Task: estimate the Boltzmann equation in r2SCAN+U result for Cu11V6O26 (space group P-1).
Answer: coherence fraction κ_C/κ_L at 300 K (r2SCAN+U, BTE) 33.00 % and average frequency-normalised phonon broadening at 300 K from r2SCAN+U Boltzmann transport calculations 3.90 %

Task: estimate the r2SCANh result for monoclinic Mg2ZrO4 (space group C2/m, no. 12).
Answer: E_f -3.23 eV atom⁻¹

Q: What does r²SCAN give for orthorhombic Tm2FeCo2 (space group Immm, no. 71)?
A: The volumetric mass density is 9.92 g/cm^3, the E_hull (compound itself excluded from the hull) is 29 meV atom⁻¹ and the electronic DOS g(E_F) is 0.63 per eV per atom.

Task: estimate the r2SCANh result for orthorhombic CaRh2O4 (space group Pnma, no. 62).
Answer: calculated smallest valence-to-conduction band separation at the same k-point 2.29 eV and volumetric mass density 6.85 g/cm^3

Task: estimate the HSE06 result for tetragonal Ag4SiO4 (space group P4_2/n, no. 86).
Answer: calculated smallest valence-to-conduction band separation at the same k-point 2.41 eV

Q: What does r2SCAN, of the electrons alone, at long wavelengths give for orthorhombic Mg3MoN4 (space group Pmn2_1, no. 31)?
A: The Δn is 0.081 and the RI is 2.209.

Q: What does r2SCAN+rVV10 give for orthorhombic Na3CuTe2 (space group Pnma, no. 62)?
A: The calculated electronic band gap is 1.20 eV.

Q: What does Boltzmann equation in r2SCAN+U give for monoclinic ScV2O6 (space group Cm, no. 8)?
A: The coherence fraction κ_C/κ_L at 300 K (r2SCAN+U, BTE) is 16.00 % and the mean fractional phonon linewidth ⟨Γ/ω⟩ at T = 300 K from r²SCAN+U is 4.2 %.

Task: estimate the r²SCAN result for tetragonal TiTaMo (space group I4mm, no. 107).
Answer: volumetric mass density 10.75 g/cm^3, E_hull (compound itself excluded from the hull) 65 meV atom⁻¹, cohesive energy per atom 6.16 eV atom⁻¹ and electronic DOS g(E_F) 1.36 per eV per atom

Q: What does r²SCAN give for hexagonal C6N16 (10-11) (space group P6_3/m, no. 176)?
A: The IP is 6.76 eV.

As measured, ZrS2 (P-3m1) has a thermal conductivity of 2.22 W/(m K).
Task: estimate the r2SCAN+rVV10 result for trigonal ZrS2 (space group P-3m1, no. 164).
Answer: κ_ph,a (300 K, r2SCAN BTE) 16.70 W m-1 K-1, κ_lat,b (300 K, BTE, r2SCAN) 16.70 W m-1 K-1, phonon thermal conductivity along the c axis at 300 K from r2SCAN Boltzmann transport calculations 3.46 W m-1 K-1, κ-weighted median phonon MFP (r2SCAN, BTE, 300 K) 77.8 nm, isotope-pure κ_ph at T = 300 K, averaged over directions (BTE, r2SCAN) 12.46 W m-1 K-1 and 4ph scattering rate Γ_4ph normalised by the total rate for heat-carrying modes at 300 K (BTE with r2SCAN force constants) 6.7 %

Q: What does r²SCAN give for tetragonal Ba5As2O2 (space group P4/mmm, no. 123) (remark: without LO-TO splitting)?
A: The highest optical phonon frequency at Γ is 359 cm-1.